Calculated properties

InSiS3 (P-31m), sheet, 1 layer
functional: PET-MAD-S 1.6+D3(BJ) (machine-learned potential)
formation energy: -0.75 eV per atom

SnTaO3 (C2), (100) surface, 10.3 Å film
functional: HSE12
electron affinity: 4.58 eV

Mg-Hf-Zn compound Mg2HfZn3, (101) thin film, approximately 12 Å thick, {310} in cubic notation
functional: HSE
calculated band gap: 0.00 eV

ZrNb2CN2 (P-3m1), (10-10) surface, 5.5 Å film
functional: optB88-vdW
density of states within about 0.2 eV of the Fermi level: 0.567 states/eV per atom

Au-Zn-Al compound Au5Zn2Al2 (C2/m, no. 12), (010) facet, slab thickness = 6.5 Å
functional: GAM
work function: 4.46 eV

Sb4Te3 (R-3m, no. 166), Se-for-Te substitution (3-fold site), 1 of 12 replaced
functional: r²SCAN+D3(BJ)
substitution energy: -0.15 eV

ordered Ba0.8Sr0.2Au (P4/mmm, no. 123)
functional: PET-MAD-S 1.6 (machine-learned potential)
formation energy: -0.81 eV per atom

strontium mercury germanide Sr2HgGe (Fm-3m, no. 225), (110) facet, slab thickness = 10.9 Å
functional: HSE
calculated band gap: 0.26 eV

rubidium cobalt oxide Rb5Co2O4 (P-1, no. 2)
functional: GAM
remark: doubtful
calculated widest gap near the Fermi level: 0.360 eV

Sc4PAsSb2 (P2/m, no. 10)
functional: r²SCAN+SOC
density of states within about 0.4 eV of the Fermi level: 0.190 states/eV per atom

cadmium mercury zinc telluride Cd3Hg4ZnTe8 (Pm, no. 6)
functional: r²SCAN
lattice constant a: 7.971 Å
lattice constant b: 4.606 Å
lattice constant c: 15.26 Å

chalcopyrite ZnSnAs2, Fe-for-Sn substitution, 1 of 10 replaced
functional: optB88-vdW
net spin moment of the cell: 4.002 μB
largest spin moment on one atom: 3.041 μB

YSc4Hf (Amm2), Ta substituting for Y, 1 in 6
functional: r²SCAN
lattice constant a: 5.190 Å
lattice constant b: 3.312 Å
lattice constant c: 17.43 Å
mean distance from the doped site to its 12 nearest neighbours: 3.225 Å
change in volume per atom: -2.222 %

Co-Al compound Co3Al4 (R3m, no. 160)
functional: MEAM (force field)
remark: doubtful: it relaxed to a cell whose proportions differ from the given one's by over 8%
volume: 13.6 Å³ per atom

silver zinc indium sulfide AgZn3InS5 (P1, no. 1), Bi-for-S substitution (site 2 of 10), 1 of 20 replaced
functional: r²SCAN
substitution energy: 3.37 eV

yttrium rhodium arsenide YRh2As2 (P4/nmm, no. 129)
functional: r²SCAN+SOC
density of states within about 0.4 eV of the Fermi level: 0.523 states/eV per atom

Cu2ZnSiSTe3 (Cm, no. 8), Sb-for-Te substitution (site 1 of 2), 1 of 12 replaced
functional: PET-OMat-S (machine-learned potential)
substitution energy: 0.77 eV

lanthanum scandium nickel silicide LaScNi2Si2 (P-3m1, no. 164), (11-20) facet, slab thickness = 4.1 Å
functional: HSE
calculated band gap: 0.00 eV

L12 Mn3Sb (Pm-3m), (111) surface, 4.3 Å film
functional: DFT-LDA
work function: 4.33 eV

Sb2STe2 (P-1, no. 2), neutral Te vacancy (site 1 of 3), 30-atom supercell, referenced to the pure elements
functional: vdW-DF
remark: doubtful: it includes the strain energy of another functional's geometry
formation energy: 1.02 eV

GeSi7 (Pmma), Ga substituting for Si (site 4 of 5), 1 in 28
functional: PET-OMAD-S (machine-learned potential)
substitution energy: 0.27 eV

TlGeF2Br (P21/m), sheet, 3 layers
functional: rVV10
remark: doubtful: differences from other cells or methods may come from unequal k-meshes, smearings or other settings
cleavage energy: 0.36 J/m²

Pb5SnS2Te4 (Pm, no. 6), Sb-for-Pb substitution (site 3 of 5), 1 of 10 replaced
functional: DFT-LDA
remark: doubtful: it includes the strain energy of another functional's geometry
substitution energy: 1.14 eV

barium vanadium nitride Ba2VN3 (Cmcm, no. 63)
functional: DFT-LDA
calculated widest gap near the Fermi level: 0.790 eV
calculated gap between filled and empty levels: 0.790 eV